Simulation summary

When ordered Cd0.25Zn0.75Se (P-43m, #215) is calculated with a fit to the RPA's screening (on r2SCAN's bands), the range-separation parameter is 1.20 Å⁻¹.